Computed values

[DFT (r2SCAN)] Hf2Co3Si4 (P2_1/c, #14), neutral missing hafnium atom, pure-element reservoirs, 36-atom supercell: defect formation energy = 3.80 eV
[SOGGA] LaPdZn (Pnma): density of states within about 0.4 eV of the Fermi level = 0.661 states/eV per atom
[hybrid DFT (HSE06)] ScInS2, slab cut parallel to the (11-20) plane, approximately 7 Å thick, indexed in the ordered unit cell, with O on the outermost S sites: electron affinity = 2.87 eV
[DFT (PBEsol)] AlB2-type VB2 (P6/mmm), Ta substituting for V, 1 in 8: substitution energy = 0.47 eV